Simulation summary

* Magnéli phase V5O9: r2SCAN+U G 91 GPa, modulus of elasticity in tension 236 GPa
* SrCa2P2 [P-3m1]: r2SCAN+rVV10 G 26 GPa, modulus of elasticity in tension 65 GPa
* HgGa4As4Se [R3m]: r2SCAN+rVV10 G 38 GPa, modulus of elasticity in tension 97 GPa
* potassium manganate(VII) [P21/c], no spin: r2SCAN+rVV10 G 13.8 GPa, modulus of elasticity in tension 35.6 GPa
* CaPrNi2O6 [Pmn21]: r2SCAN G 77 GPa, modulus of elasticity in tension 203 GPa
* half-Heusler ThRhSb: r2SCAN+rVV10 G 48 GPa, modulus of elasticity in tension 128 GPa
* BaGaGe [P63/mmc]: r2SCAN G 37 GPa, modulus of elasticity in tension 87 GPa
* K2SrF4 [Pbam]: r2SCAN G 15 GPa, modulus of elasticity in tension 40 GPa